With PBEsol on HSE06 geometries, we obtain for Ge on Al's site next to S on N's site in wurtzite AlN (P63mc) (charge +1, spin 1/2, about Cs symmetry, nucleus: N with 3 Al at 1.89 to 1.91 Å and 1 Ge at 1.91 Å, 1.91 Å from the atom with the most spin) (remark: this charge is never the stable one) an isotropic part of the nitrogen-14 hyperfine tensor of 43.0 MHz, an axial part b of the ¹⁴N hyperfine interaction (A∥ = a_iso + 2b) of 4.29 MHz, a ¹⁴N nuclear quadrupole coupling constant of 1.70 MHz and an atomic spin population (Voronoi partitioning) of 0.096 electrons.